First-principles data

DFT (LDA) gives tetragonal Ca2LaAlO (calcium lanthanum aluminum oxide) (space group P4/mmm, #123) an average volume per atom of 22.4 Å³ per atom. r2SCAN+SOC gives orthorhombic Al2As2InN (space group Imm2, #44) an average volume per atom of 19.7 Å³ per atom. r2SCAN+SOC predicts that monoclinic Ag2CdSSiTe3 (space group Cm, #8) has an average volume per atom of 28.9 Å³ per atom. r2SCAN+rVV10 predicts that rhombohedral NbV2S6 (niobium vanadium sulfide) (space group R-3, #148) (remark: doubtful) has an average volume per atom of 18.5 Å³ per atom.